crystal	space group	system	functional	result
Zn3BeTe4	R3m	hydrogen in an interstitial position	r²SCAN+rVV10, against HSE06's band edges	donor depth below Ec 2.14 eV; formation energy of H_i⁺ at the VBM 1.36 eV
CdTi4(AsO4)6	R-3	neutral O vacancy, O-rich	r2SCAN meta-GGA	formation enthalpy 2.01 eV
Cs2CaGeO4	I-4	-	r²SCAN+U, scaled to measurement	Mn²⁺ emission energy (r2SCAN+U) 2.31 eV
LiY9W4O24	P-1	-	r2SCAN meta-GGA	magnetization M 0.00 μB per atom
TiGeO4	Pmma	-	r²SCAN+U	average volume per atom 11.0 A^3/atom
Zr3O	R32	-	r2SCAN meta-GGA	shear modulus μ 67 GPa; tensile modulus 173 GPa
Mg8Al16O31	R3m	-	r2SCAN meta-GGA	theoretical VBM–CBM gap 3.75 eV
CsPd3	R-3	-	r2SCAN meta-GGA	average volume per atom 28.1 A^3/atom